Simulation summary

- TiSi2O6 (C222), (001) biaxial strain, ε = -1%: r²SCAN0 calculated electronic band gap 6.95 eV
- Nb3Sn (Pm-3n), lattice parameters set to Nb3Ge values: r2SCAN meta-GGA calculated electronic band gap 0.00 eV [experiment: unstrained Nb3Sn (A15, Pm-3n): band gap 0 eV (a metal, no gap)]
- Co2Ni2Cu (R3m), (0001) biaxial strain, ε∥ = +1.5%, ε⊥ = 0: DFT-LDA calculated electronic band gap 0.00 eV
- NbWMo2Se8 (P-6m2), +1.5% uniaxial strain along [1-100], other dimensions held: DFT-LDA calculated electronic band gap 0.00 eV
- ZnSnO2 (P4mm): DFT-LDA calculated electronic band gap 1.25 eV
- ordered Sn0.75Si0.25Se2 (P-3m1), (0001) biaxial strain, ε = -2.25%: HSE06@PBE (remark: doubtful: the step to a band edge, which was taken from another method's bands, may not hold here) calculated electronic band gap 0.75 eV
- La3LuO6 (Pm), [001], [010] shear strain component = +1.8%: DFT (PBE) calculated electronic band gap 3.78 eV
- Cs2AuInBr6 (Fm-3m), lattice parameters set to Rb2AuInBr6 values: r²SCAN+D3(BJ) calculated electronic band gap 0.00 eV
- FeTeS (Pmn21): HSE06 hybrid DFT calculated electronic band gap 1.39 eV
- Cu2ZnSnS4 (I-4), (001) biaxial strain, ε = +3%: DFT (PBE) calculated electronic band gap 0.00 eV
- FeCoPdCu (Pmmm), -3% biaxial strain in the (001) plane: LAK calculated electronic band gap 0.00 eV
- MoReS4 (Cm), +2.4% uniaxial strain along [010], other dimensions held: DFT (PBEsol) calculated electronic band gap 0.00 eV